DFT results

crystal & space group & system & theory & valence band maximum below the vacuum level [eV] \\
\hline
LaBN$_{2}$(010) slab & P$\bar{1}$ & outermost layer N, subsurface N and La$_{2}$B$_{2}$N, from the bulk band edges & HSE06 & 5.09 \\
strontium scandium oxide Sr$_{3}$Sc$_{2}$O$_{6}$ & I4/mmm & (001) surface plane, outermost layer O, subsurface Sr, from the bulk band edges & r2SCAN & 4.64 \\
LaBO$_{3}$ (lanthanum orthoborate) & Pnma & (101) surface plane, outermost layer 2 O, subsurface La, from the bulk band edges & HSE06 & 6.64 \\
barium zinc sulfide Ba$_{2}$ZnS$_{3}$ & Pnma & (001) surface plane, outermost layer Ba, subsurface S, from the bulk band edges & r2SCAN+rVV10 & 3.32 \\
Ag$_{2}$HgSiS$_{4}$(120) slab & Pmn2$_{1}$ & outermost layer Ag, subsurface S, Hg (out of HgS), S (out of HgS) and S, from the bulk band edges & r2SCAN & 5.49 \\
silver platinum gallium oxide AgPtGaO$_{4}$ & Imma & (110) surface plane, outermost layer half a plane of Ag, subsurface 2 O, from the bulk band edges & r2SCAN & 5.42 \\
BaMn(PO4)F2 & P21/c & (010) surface, ending in O over Ba, from the bulk band edges & HSE06 & 6.13 \\
Zn$_{4}$SeS$_{3}$(10$\bar{1}$16) slab & R3m & outermost layer Zn$_{4}$SeS$_{3}$, subsurface Zn$_{4}$SeS$_{3}$, from the bulk band edges & HSE06 & 6.29 \\
C$_{4}$H$_{10}$N$_{2}$O$_{10}$Zn(100) slab & C2/c & outermost layer O, subsurface 2 H, from the bulk band edges & r2SCAN+rVV10 & 7.34 \\
Cs-Na-Pb compound Cs$_{3}$NaPb$_{4}$ & Cmcm & (110) surface plane, outermost layer 2 Cs, subsurface Pb, from the bulk band edges & HSE06 & 2.33 \\
MgSnAsP & Cc & (010) surface, ending in SnAsP over Mg, from the bulk band edges & r2SCAN+rVV10 & 5.46 \\
PbSe$_{2}$ (lead diselenide) & C2/m & (110) surface plane, outermost layer Se, subsurface Pb, from the bulk band edges & HSE06 & 5.49 \\